Q: What does r2SCAN+rVV10 give for the reaction AsH2* + H* → AsH* + H2(g) (elimination from an adsorbed fragment; the group's H leaves with the other site's H) at two bonded surface atoms (Ga-AsH2 and P-H) on otherwise clean GaP(110) (1.25 nm² cell)?
A: The change in the cell's outward dipole (at the transition state, from the surface before the step) is 0.12 e Å and the change in the cell's outward dipole (after the step, with any gaseous product gone, from the surface before the step) is 0.00 e Å.

Q: What does r2SCAN+rVV10 give for the etch step (*Si)Ge(OH)3 + H2O(g) + H2O(g) → *SiH + Ge(OH)4(g) + H2O(g) (H2O breaking the last Ge-Si back bond, with a second H2O as the proton's relay; once the site has reacted with 2 H2O) on Si0.5Ge0.5(100)-(2×1), with one H on each dimer atom (at the Ge that starts bonded to O at 1.78, O at 1.79, O at 1.80 and Si at 2.39 Å, whose 2.39 Å bond breaks, 1.22 nm² cell) (remark: may include the relief of strain in an etched pit; one random arrangement of the alloy)?
A: The change in the cell's outward dipole (after the step, with any gaseous product gone, from the surface before the step) is -0.04 e Å.

Q: What does r2SCAN+rVV10 give for the etch step (*Ge)GeH2F → *GeF + GeH2(g) (GeH2 leaving) on slab of Ge(111) whose top-layer atoms are each capped with one H (in-plane cell area of 1.25 nm²)?
A: The change in the cell's outward dipole (after the step, with any gaseous product gone, from the surface before the step) is -0.12 e Å.

Task: estimate the r2SCAN+rVV10 result for the etch step H2O2(g) → H2O (near the surface, with no covalent bond to it) + O (on the site's own Si and its neighbour Si), with the surface's Si-Si (the named bond) parted (the first reaction of H2O2 near the Si-Si chain bond of (*Si)(*SiH)2Si(OH)) on slab of Si(110) whose top-layer atoms are each capped with one H (in-plane cell area of 1.25 nm²) (remark: a structure isn't fully relaxed).
Answer: change in the cell's outward dipole (at the transition state, from the surface before the step) -0.30 e Å and Hirshfeld charge of the reacting Si atom (at the transition state) 0.21 e

Q: What does r2SCAN+rVV10 give for the reaction Zr(NMe2)4 → Zr(NMe2)3* + NMe2* (dissociative adsorption) on bare monoclinic ZrO2(-111) (simulation cell of area 1.33 nm²) (remark: other bonds change too; the saddle covers only a later part of the step)?
A: The change in the cell's outward dipole (at the transition state, from the surface before the step) is 0.38 e Å.

Task: estimate the r2SCAN+rVV10 result for the etch step (*N)2SiF2 + HCl(g) → (*N)SiClF2 + *NH (HCl breaking the Si-N back bond; once the site has reacted with 1 HF) on amorphous Si3N4 with NH2 and NH surface densities of 4.3 and 4.3 nm⁻² (central Si with r(Si–F) = 1.59, 1.60 Å and r(Si–N) = 1.71, 1.73 Å before reaction, scissile bond 1.71 Å, A_cell = 1.16 nm²) (remark: one patch of a glass that a learned potential made; one site of one small amorphous model; the saddle covers only a later part of the step; the saddle may be that of another motion; the surface is metastable, as it has a lower form).
Answer: change in the cell's outward dipole (at the transition state, from the surface before the step) -0.47 e Å, Hirshfeld charge of the reacting N atom (at the transition state) -0.24 e, Hirshfeld charge of the reacting Si atom (at the transition state) 0.51 e, Hirshfeld charge of the reacting Cl atom (at the transition state) -0.29 e and Hirshfeld charge of the reacting H atom (at the transition state) 0.10 e

Q: What does r2SCAN+rVV10 give for the etch step (*O)3Si(CH3) + HF(g) → (*O)2SiF(CH3) + *OH (HF breaking the Si-O back bond) on (101) face of α-cristobalite SiO2 carrying 4.9 Si-CH3 per nm² (in-plane cell area of 1.63 nm²) (remark: the saddle covers only a later part of the step)?
A: The change in the cell's outward dipole (at the transition state, from the surface before the step) is -0.12 e Å.

Q: What does r2SCAN+rVV10 give for the reaction O-SiMe2(NMe2)* + H2O → O-SiMe2(OH)* + HNMe2 (co-reactant's ligand exchange; following O-H* + SiMe2(NMe2)2 → O-SiMe2(NMe2)* + HNMe2; the grafted Si is bonded to one O of the surface) on a-InGaZnO4 at a surface coverage of 6.9 OH/nm² (simulation cell of area 1.16 nm²) (remark: one patch of a glass that a learned potential made)?
A: The change in the cell's outward dipole (after the step, with any gaseous product gone, from the surface before the step) is -0.34 e Å.